Simulation summary

[DFT (PBE)] (010) Ni2Pd4Si3 surface (Amm2), 21.2 Å film: work function = 4.6 eV
[DFT (PBEsol)] AsKSn, (10-10)-oriented slab, about 7 Å thick, with Bi for the outermost As: work function = 3.2 eV
[r2SCAN meta-GGA] HfNbCN (R3m), (11-20) surface, 4.8 Å film: work function = 3.6 eV
[RPBE] (100) AsCuSiZr surface (P4/nmm), 7.3 Å film: work function = 4.4 eV
[PW91] (110) CoNiPt2 surface (Pmmm), 6.4 Å film: work function = 5.2 eV
[WC] (100) BaMgSi surface (P4/nmm), 11.5 Å film: work function = 2.9 eV
[r2SCAN meta-GGA] (110) C2TaTi surface (P4/mmm), 6.6 Å film: work function = 3.7 eV
[r2SCAN meta-GGA] S2Ta, Cl dopant on a S site (Cl_S) in a sheet, 1 in 24: work function = 5.3 eV
[DFT-LDA] Si2CGe (R3m), (11-20) surface, 6.6 Å film: work function = 4.7 eV
[DFT (PBEsol)] (11-20) AgC2KMo2 surface (P-6m2), 6.2 Å film: work function = 3.3 eV
[DFT-LDA] S4SnTi (C2/m), 2D form, 2 layers: work function = 6.5 eV
[DFT-LDA] GeRuTi, (001)-oriented slab, about 12 Å thick (on the ordered crystal's own axes), with Si for the outermost Ti: work function = 5.1 eV
[DFT (PBEsol)] (001) beta-FeP4 surface, 8.2 Å film (remark: doubtful): work function = 5.2 eV
[DFT (PBEsol)] HfZrTiN3 (P3m1), (11-20) surface, 7.8 Å film: work function = 3.1 eV
[DFT (PBE)] PSb4Te5, 2D form, close pair (remark: doubtful): work function = 5.1 eV
[DFT (PBEsol)] Co2CuNi2, (001)-oriented slab, about 12 Å thick (on the ordered crystal's own axes), with Ir for the outermost Co: work function = 5.5 eV
[MS2] Zn, (0001) film, about 7 Å thick, with Ag for the outermost Zn (remark: doubtful): work function = 4.8 eV
[DFT-LDA] CeTe, (110)-oriented slab, about 8 Å thick, with Bi for the outermost Ce: work function = 4.4 eV
[DFT (PBE)] (10-10) CNb surface (P6_3/mmc), 10.8 Å film: work function = 3.5 eV [measured: CNb (Fm-3m): work function 4.02 eV (298 K)]
[DFT (PBEsol)] TiNiGe2 (Pmn21), (100) surface, 5.8 Å film: work function = 4.5 eV
[DFT (PBEsol)] (001) cubic GaMo4S8 surface, 4.8 Å film: work function = 4.8 eV
[DFT (PBEsol)] (010) Si4TaTi surface (Amm2), 5.3 Å film: work function = 4.7 eV
[DFT (PBEsol)] rutile WO2 (P42/mnm), (110) surface, 3.5 Å film: work function = 5.7 eV [measured: WO2 (P21/c): work function 4.95 eV]
[r2SCAN meta-GGA] (100) Si2TiZr surface (Pmn2_1), 7.4 Å film: work function = 3.7 eV